Within r2SCAN+rVV10, the reaction In* + PEt3(g) → In(PEt3)* at a top In atom (originally bonded to 3 O and 3 F) on F-terminated bixbyite In$_{2}$O$_{3}$(111) (3.4 F nm⁻²) (1.78 nm² cell) (remark: not checked against measurements; a state may be metastable) is found to have a ligand uptake energy (negative = exothermic) of -1.34 eV.
The reaction Hf(acac)* + F* + Hacac(g) → Hf(acac)2* + HF(g) at a top Hf atom (originally bonded to 6 F) on HfF$_{4}$(-111) slab (1.78 nm² cell) was studied in RPBE//r2SCAN+rVV10 (remark: not checked against measurements), where its ligand uptake energy (negative = exothermic) equals 0.52 eV.
The reaction Sn(CF3COO)3* + F* + CF3COOH(g) → Sn(CF3COO)4* + HF(g) at a top Sn atom (originally bonded to 5 O and 1 F) on fluorinated (110) surface of rutile SnO$_{2}$ bearing 9.3 F atoms per nm² (1.29 nm² cell) was studied in HSE06-D3(BJ)//r2SCAN+rVV10 (remark: not checked against measurements; a state may be metastable; sensitive to the slab's thickness), where its ligand uptake energy (negative = exothermic) equals 1.30 eV.
Within RPBE//r2SCAN+rVV10, the reaction Co(THF)* + THF(g) → Co(THF)2* at the added Co atom (originally bonded to 4 Cl) on CoCl$_{2}$(10-14) surface with one added formula unit of CoCl$_{2}$ (1.49 nm² cell) (remark: not checked against measurements; its electronic state is in doubt) is found to have a ligand uptake energy (negative = exothermic) of -0.08 eV.
The reaction Zr* + F* + H2O(g) → Zr(OH)* + HF(g) at the added Zr atom (originally bonded to 6 F) on β-ZrF4(100) with one added ZrF4 unit (1.54 nm² cell) was studied in rev-vdW-DF2//r2SCAN+rVV10 (remark: not checked against measurements), where its ligand uptake energy (negative = exothermic) equals 0.35 eV.
Within RPBE//r2SCAN+rVV10, the reaction Y* + CO(g) → Y(CO)* at a top Y atom (originally bonded to 3 O and 3 F) on F-terminated bixbyite Y$_{2}$O$_{3}$(111) (3.1 F nm⁻²) (1.94 nm² cell) (remark: not checked against measurements; a state may be metastable) is found to have a ligand uptake energy (negative = exothermic) of 0.13 eV.
Within RPBE//r2SCAN+rVV10, the reaction Ga(CO)* + CO(g) → Ga(CO)2* at a top Ga atom (originally bonded to 5 F) on fivefold site of GaF$_{3}$(01-12) (2.01 nm² cell) (remark: not checked against measurements; a state may be metastable) is found to have a ligand uptake energy (negative = exothermic) of 1.11 eV.
Within ωB97M-V//r2SCAN+rVV10, the reaction CaH* + F* + SiH4(g) → CaH2* + SiH3F(g) at a top Ca atom (originally bonded to 7 F) on CaF$_{2}$(111) slab (1.52 nm² cell) (remark: not checked against measurements) is found to have a ligand uptake energy (negative = exothermic) of 1.32 eV.